DFT results

Crystal	Symmetry	Case	Functional	Result
RbScCr$_2$O$_8$	C2/m, #12	neutral H interstitial (H$_{i}$), supercell size: 48 atoms	DD-RSH-CAM	calculated HOMO-LUMO gap 5.280 eV; net magnetic moment of the simulation cell (spin only) 1 Bohr magnetons; largest on-site spin moment 1.196 Bohr magnetons
HfTi$_2$O$_6$	P1, #1	neutral O vacancy (VO) (site 1 of 6), supercell size: 36 atoms	PBEsol	largest on-site spin moment 0.334 Bohr magnetons